Q: What does r2SCAN give for Y2BiO2 (I4/mmm, #139) (+3.6% uniaxial strain along [100], other dimensions held) (remark: doubtful)?
A: The strain-induced change in total energy is 9.932 meV/atom.

Q: What does SevenNet-0 (machine-learned potential) give for Mo3CrAl2C2 (P3m1, #156) (+4.5% shear strain between [1-100] and [11-20])?
A: The strain-induced change in total energy is 4.872 meV/atom and the τ_shear is 2.695 GPa.

Q: What does PBEsol give for LaTaO4 (Cmc21) (+1.5% shear strain between [001] and [100])?
A: The strain-induced change in total energy is 0.938 meV/atom and the τ_shear is 1.490 GPa.

Task: estimate the EAM (force field) result for AlMo5 (Cmmm) (+0.75% biaxial strain in the (010) plane).
Answer: strain-induced change in total energy 1.973 meV/atom and mean in-plane stress (negative in compression) 2.614 GPa

Q: What does PET-OMAD-S+D3(BJ) (machine-learned potential) give for ordered In0.625Ga0.25Al0.125N (P3m1, #156) (+3.38% shear strain between [1-100] and [11-20])?
A: The strain-induced change in total energy is 2.964 meV/atom and the τ_shear is 2.050 GPa.

Task: estimate the BLYP+D3(BJ) result for PNO2F6 (C2/m, #12) (-1% biaxial strain in the (001) plane).
Answer: strain-induced change in total energy 0.392 meV/atom and mean in-plane stress (negative in compression) -0.546 GPa

Q: What does PBEsol give for Ba2TiSnO6 (P4/mmm) (+1.5% uniaxial strain along [001], other dimensions held)?
A: The strain-induced change in total energy is 2.407 meV/atom and the σ (uniaxial, tension positive) is 4.187 GPa.

Task: estimate the PET-OMAD-S (machine-learned potential) result for Sr2Ag2PSb (P-6m2) (+4.5% biaxial strain in the (10-10) plane).
Answer: strain-induced change in total energy 28.02 meV/atom and mean in-plane stress (negative in compression) 3.556 GPa

Task: estimate the PET-MAD-S 1.6 (machine-learned potential) result for Ba2PbTe3 (P-3m1) (-2% biaxial strain in the (0001) plane).
Answer: strain-induced change in total energy 4.912 meV/atom and mean in-plane stress (negative in compression) -0.975 GPa

Q: What does SevenNet-0 (machine-learned potential) give for Y2Pt4ZnGa3 (P-4m2, #115) (-2.4% uniaxial strain along [110])?
A: The strain-induced change in total energy is 2.541 meV/atom and the σ (uniaxial, tension positive) is -1.943 GPa.

Task: estimate the LDA result for COS (R3m) (+2% biaxial strain in the (10-10) plane).
Answer: strain-induced change in total energy 0.837 meV/atom and mean in-plane stress (negative in compression) 0.539 GPa

Q: What does PET-OMat-S (machine-learned potential) give for VPd4Au3 (Fmmm, #69) (-2% biaxial strain in the (001) plane)?
A: The strain-induced change in total energy is 6.301 meV/atom and the mean in-plane stress (negative in compression) is -3.316 GPa.

Task: estimate the HSE06 result for RuAgF6 (R-3, #148) (+1.2% uniaxial strain along [0001]) (remark: doubtful: the cell may not be fully relaxed).
Answer: strain-induced change in total energy -0.021 meV/atom

Q: What does MACE-MPA-0 (machine-learned potential) give for Pb2CdSnSe2S2 (Pm) (+0.8% biaxial strain in the (100) plane)?
A: The strain-induced change in total energy is 0.507 meV/atom and the mean in-plane stress (negative in compression) is 0.350 GPa.

Task: estimate the PBEsol result for tetragonal BaTiO3 (P4mm) (+1.2% uniaxial strain along [110]).
Answer: strain-induced change in total energy 1.452 meV/atom and σ (uniaxial, tension positive) 3.212 GPa

Q: What does PET-OMAD-S+D3(BJ) (machine-learned potential) give for AlO (Imm2, #44) (-3% biaxial strain in the (010) plane)?
A: The strain-induced change in total energy is 20.17 meV/atom and the mean in-plane stress (negative in compression) is -7.674 GPa.